At the DFT-PBEsol level, Pd3Cu2In (C2/m) shows a mean density of states in a window of roughly ±0.4 eV centred on EF of 0.302 states/eV per atom.
At the hybrid DFT (HSE06) level, As at the P position (As_P) (site 1 of 3) in ordered In0.6Ga0.4P (C2) (1 in 15) shows a theoretical widest DOS gap near the Fermi level EF of 1.730 eV and a theoretical energy separation between the highest filled and lowest empty states of 1.730 eV.
At the hybrid DFT (HSE06) level, the (001) surface of Mg5Pt6Al (Immm) (12.4 Å film) shows a theoretical electronic band gap of 0.00 eV.
At the HISS level, S at the As position (S_As) (next to 1 Al and 3 Ga) in Ga2AlN2As (P3m1) (25% S) (remark: doubtful: the cells may differ in a second way, such as a distortion that only some of them made, so their differences needn't come from the stated change) shows a mean density of states in a window of roughly ±0.4 eV centred on EF of 0.077 states/eV per atom.
At the DFT (r2SCAN) level, a neutral C interstitial in alpha-MoB2 (P6/mmm) (24-atom cell) shows a mean density of states in a window of roughly ±0.4 eV centred on EF of 0.332 states/eV per atom.
According to MACE-MPA-0 (machine-learned potential), SrCoNiP2 (I-4m2) (remark: without LO-TO splitting) has a highest optical phonon frequency at Γ of 316 cm⁻¹.
At the EAM (force field) level, FePd2Ni6 (C2/m) shows a GH of 56.08 GPa, an E_Hill of 149.7 GPa, a VRH Poisson's ratio of 0.335, a longitudinal acoustic velocity (polycrystalline average) of 4.856 km s⁻¹, a S-wave velocity of the polycrystalline material of 2.422 km s⁻¹ and a Debye temperature from elastic constants of 353.5 K.
According to optB86b-vdW, a neutral Mo-on-Rh antisite in Zr2MoRh (Fm-3m) (32-atom cell, from the pure elements) (remark: doubtful: it includes the strain energy of another functional's geometry) has an E_form of 2.05 eV.
According to DFT-PBEsol, Ac4Cu4O4Se3S (I4mm) has an atomic volume of 18.4 Å3/atom.
At the DFT-PBEsol level, Al2PBi (I-42d) (remark: doubtful) shows a low-frequency dielectric constant of 15.0.
At the hybrid DFT (HSE06) level, a neutral Al antisite on the Pt site (Al_Pt) in V6PtAl (Pm-3) (32-atom cell) shows a mean density of states in a window of roughly ±0.4 eV centred on EF of 0.800 states/eV per atom.
According to DFT (r2SCAN), a neutral Ca antisite on the Ru site (Ca_Ru) in Ca3Ru4Ga4 (I-43m) (33-atom cell) has a mean outward displacement of first-shell atoms from the defect site of 0.198 Å and a largest displacement magnitude among host-lattice atoms of 0.425 Å.
According to hybrid DFT (HSE06), the FrNa2SbS4 (100) surface (I-42m) (11.0 Å film) has a mean nearest-neighbour (NN) spacing of 2.607 Å, a z_max − z_min of the slab's atomic positions of 10.01 Å and a shortest interatomic contact of 2.315 Å.
According to HISS, the SmSF (100) surface (P4/nmm) (3.9 Å film) has a largest local magnetic moment (spin contribution) of 4.935 Bohr magnetons.
At the optB88-vdW level, Pb7SnSe8 (P-1) shows a theoretical widest DOS gap near the Fermi level EF of 0.263 eV and a theoretical energy separation between the highest filled and lowest empty states of 0.263 eV.
According to optB88-vdW, Hf4AlGaS (P-1) has a mean density of states in a window of roughly ±0.4 eV centred on EF of 0.627 states/eV per atom.